Calculated properties

shorted PbTiO3 FeCAP (P4mm phase, (001) orientation) with RuO2-terminated SrRuO3(001) on both sides, 21 cation planes thick, ending in PbO, cubic perovskite SrRuO3 strained to fit the film, abrupt single-domain model by RPBE on r²SCAN+rVV10 geometries (remark: the same calculation in HSE06 missed its lab check; carriers spilled into the film in r2SCAN+rVV10, so barriers and fields reflect a pinned band edge, not the interface) -> φ_Bn at the interface where P points from the electrode into the film 1.13 eV, E_C − E_F at the interface that the polarisation points towards -0.15 eV, depth of the valence-band maximum below the electrode Fermi level (P away from the interface) 0.61 eV, hole barrier height for polarization directed toward the interface 1.89 eV
polar Pca2_1 Hf0.5Zr0.5O2(001) slab between the Ti faces of two TiN(111) electrodes shorted together, 8 cation planes thick, ordered alloy, rock-salt TiN strained to fit the film, abrupt single-domain model, polarization counted from cubic fluorite, with 1/2 O removed for each outermost cation at its top interface, polarized away from the top interface by LDA on r²SCAN+rVV10 geometries (remark: the same calculation in HSE06 missed its lab check; the film became distorted at an interface) -> φ_Bn at the interface where P points from the electrode into the film 0.83 eV, E_C − E_F at the interface that the polarisation points towards 0.41 eV, depth of the valence-band maximum below the electrode Fermi level (P away from the interface) 3.13 eV, hole barrier height for polarization directed toward the interface 3.55 eV
short-circuited Ru(0001)/Pca2_1-Hf0.5Zr0.5O2(111)/Ru(0001) heterostructure, 6 cation planes thick, ordered alloy, hcp Ru strained to fit the film, abrupt single-domain model, polarization counted from cubic fluorite, with Nb in place of all the outermost cations and 1/2 O added for each outermost cation at its top interface, polarized away from the top interface by HSE06 band edges on the r²SCAN+rVV10 line-up (remark: this method missed its lab check) -> φ_Bn at the interface where P points from the electrode into the film 1.80 eV, E_C − E_F at the interface that the polarisation points towards 2.46 eV, depth of the valence-band maximum below the electrode Fermi level (P away from the interface) 3.92 eV, hole barrier height for polarization directed toward the interface 3.27 eV
wurtzite AlN(0001) film sandwiched between Nb-terminated NbN(111) electrodes under short-circuit conditions, 8 cation planes thick, rock-salt NbN strained to fit the film, abrupt single-domain model by r²SCAN+rVV10 (remark: the same calculation in HSE06 missed its lab check; an electrode reconstructed) -> φ_Bn at the interface where P points from the electrode into the film 2.78 eV, E_C − E_F at the interface that the polarisation points towards 2.25 eV, depth of the valence-band maximum below the electrode Fermi level (P away from the interface) 2.14 eV, hole barrier height for polarization directed toward the interface 2.66 eV
a shorted capacitor of tetragonal (P4mm) PbTiO3 (001) between V(001) electrodes, 17 cation planes thick, ending in TiO2, bcc V strained to fit the film, abrupt single-domain model by PBEsol on r²SCAN+rVV10 geometries (remark: the same calculation in HSE06 missed its lab check; the electrode is strained by up to 7.9%; sensitive to the k-mesh; carriers spilled into the film in r2SCAN+rVV10, so barriers and fields reflect a pinned band edge, not the interface) -> φ_Bn at the interface where P points from the electrode into the film -0.02 eV, E_C − E_F at the interface that the polarisation points towards -0.33 eV, depth of the valence-band maximum below the electrode Fermi level (P away from the interface) 1.66 eV, hole barrier height for polarization directed toward the interface 1.97 eV
tetragonal P4mm BaTiO3(001) ferroelectric capacitor with Pt(001) electrodes under short-circuit boundary conditions, 21 cation planes thick, ending in BaO, fcc Pt strained to fit the film, abrupt single-domain model by PBEsol with a finer k-mesh on r²SCAN+rVV10 geometries (remark: the same calculation in HSE06 missed its lab check) -> φ_Bn at the interface where P points from the electrode into the film 0.48 eV, E_C − E_F at the interface that the polarisation points towards 0.92 eV, depth of the valence-band maximum below the electrode Fermi level (P away from the interface) 1.35 eV, hole barrier height for polarization directed toward the interface 0.91 eV
wurtzite AlN(0001) thin film sandwiched between VN(110) electrodes under short-circuit conditions, 8 cation planes thick, rock-salt VN strained to fit the film, abrupt single-domain model by spin-polarized r²SCAN+rVV10 on geometries relaxed without spin (remark: the same calculation in HSE06 missed its lab check; the electrode is strained by up to 7.3%; an electrode reconstructed) -> φ_Bn at the interface where P points from the electrode into the film 3.00 eV, E_C − E_F at the interface that the polarisation points towards 2.52 eV, depth of the valence-band maximum below the electrode Fermi level (P away from the interface) 1.91 eV, hole barrier height for polarization directed toward the interface 2.39 eV
wurtzite Zn0.67Mg0.33O(0001) film sandwiched between N-terminated NbN(111) electrodes under short-circuit conditions, 8 cation planes thick, ordered alloy with zigzag chains of the rarer cation, rock-salt NbN strained to fit the film, abrupt single-domain model by HSE06 band edges on the r²SCAN+rVV10 line-up (remark: this method missed its lab check; an electrode reconstructed; a band edge is near the Fermi level in r2SCAN+rVV10, so carriers may spill into the film) -> φ_Bn at the interface where P points from the electrode into the film 0.46 eV, E_C − E_F at the interface that the polarisation points towards 0.67 eV, depth of the valence-band maximum below the electrode Fermi level (P away from the interface) 3.00 eV, hole barrier height for polarization directed toward the interface 2.79 eV
shorted MIM capacitor with a wurtzite Ga0.67Sc0.33N(0001) dielectric and Pt(111) electrodes, 8 cation planes thick, ordered alloy with zigzag chains of the rarer cation, fcc Pt strained to fit the film, abrupt single-domain model by spin-polarized r²SCAN+rVV10 on geometries relaxed without spin (remark: the same calculation in HSE06 missed its lab check) -> φ_Bn at the interface where P points from the electrode into the film 2.13 eV, E_C − E_F at the interface that the polarisation points towards 2.40 eV, depth of the valence-band maximum below the electrode Fermi level (P away from the interface) 1.36 eV, hole barrier height for polarization directed toward the interface 1.09 eV
wurtzite AlN (0001) film sandwiched between short-circuited LaO-terminated LaNiO3(001) electrodes, 8 cation planes thick, cubic perovskite LaNiO3 strained to fit the film, abrupt single-domain model by RPBE on r²SCAN+rVV10 geometries (remark: the same calculation in HSE06 missed its lab check; an electrode reconstructed; a band edge is near the Fermi level in r2SCAN+rVV10, so carriers may spill into the film) -> φ_Bn at the interface where P points from the electrode into the film 4.08 eV, E_C − E_F at the interface that the polarisation points towards -0.05 eV, depth of the valence-band maximum below the electrode Fermi level (P away from the interface) 0.10 eV, hole barrier height for polarization directed toward the interface 4.23 eV
short-circuited W(110)/Pca2_1-Hf0.5Zr0.5O2(001)/W(110) heterostructure, 8 cation planes thick, ordered alloy, bcc W strained to fit the film, abrupt single-domain model, polarization counted from cubic fluorite by RPBE on r²SCAN+rVV10 geometries (remark: the same calculation in HSE06 missed its lab check) -> φ_Bn at the interface where P points from the electrode into the film 1.44 eV, E_C − E_F at the interface that the polarisation points towards 1.69 eV, depth of the valence-band maximum below the electrode Fermi level (P away from the interface) 2.72 eV, hole barrier height for polarization directed toward the interface 2.47 eV
a shorted capacitor of tetragonal (P4mm) BaTiO3 (001) between Rh-ended RhAl(001) electrodes, 16 cation planes thick, ending in TiO2 below and BaO above, CsCl-type RhAl strained to fit the film, abrupt single-domain model, polarized toward the top interface by PBEsol with a finer k-mesh on r²SCAN+rVV10 geometries (remark: the same calculation in HSE06 missed its lab check; the electrode is strained by up to 5.7%; a band edge may be pinned at the Fermi level) -> φ_Bn at the interface where P points from the electrode into the film 0.26 eV, E_C − E_F at the interface that the polarisation points towards 0.43 eV, depth of the valence-band maximum below the electrode Fermi level (P away from the interface) 1.57 eV, hole barrier height for polarization directed toward the interface 1.39 eV
wurtzite Al0.67Sc0.33N(0001) film sandwiched between Ti-terminated TiN(111) electrodes under short-circuit conditions, 16 cation planes thick, ordered alloy with zigzag chains of the rarer cation, rock-salt TiN strained to fit the film, abrupt single-domain model by LDA on r²SCAN+rVV10 geometries (remark: the same calculation in HSE06 missed its lab check; the electrode is strained by up to 5.6%) -> φ_Bn at the interface where P points from the electrode into the film 0.46 eV, E_C − E_F at the interface that the polarisation points towards 1.41 eV, depth of the valence-band maximum below the electrode Fermi level (P away from the interface) 2.35 eV, hole barrier height for polarization directed toward the interface 1.40 eV
Ru(0001)/w-AlN(0001)/Ru(0001) junction in short circuit, 12 cation planes thick, hcp Ru strained to fit the film, abrupt single-domain model by HSE06 band edges on the r²SCAN+rVV10 line-up (remark: this method missed its lab check; sensitive to the k-mesh) -> φ_Bn at the interface where P points from the electrode into the film 3.13 eV, E_C − E_F at the interface that the polarisation points towards 3.30 eV, depth of the valence-band maximum below the electrode Fermi level (P away from the interface) 2.55 eV, hole barrier height for polarization directed toward the interface 2.38 eV
shorted BaTiO3 FeCAP (P4mm phase, (001) orientation) with SrO-terminated SrRuO3(001) on both sides, 17 cation planes thick, ending in TiO2, at -0.6% biaxial strain, cubic perovskite SrRuO3 strained to fit the film, abrupt single-domain model by spin-polarized r²SCAN+rVV10 on geometries relaxed without spin (remark: the same calculation in HSE06 missed its lab check; sensitive to spin) -> φ_Bn at the interface where P points from the electrode into the film 1.08 eV, E_C − E_F at the interface that the polarisation points towards 0.21 eV, depth of the valence-band maximum below the electrode Fermi level (P away from the interface) 1.15 eV, hole barrier height for polarization directed toward the interface 2.01 eV
a shorted capacitor of polar (Pca21) Hf0.5Zr0.5O2 (001) between Mo(110) electrodes, 8 cation planes thick, ordered alloy, bcc Mo strained to fit the film, abrupt single-domain model, polarization counted from cubic fluorite, with 1 O removed for each outermost cation at its top interface, polarized toward the top interface by PBEsol with a finer k-mesh on r²SCAN+rVV10 geometries (remark: the same calculation in HSE06 missed its lab check) -> φ_Bn at the interface where P points from the electrode into the film 1.24 eV, E_C − E_F at the interface that the polarisation points towards 0.35 eV, depth of the valence-band maximum below the electrode Fermi level (P away from the interface) 2.76 eV, hole barrier height for polarization directed toward the interface 3.66 eV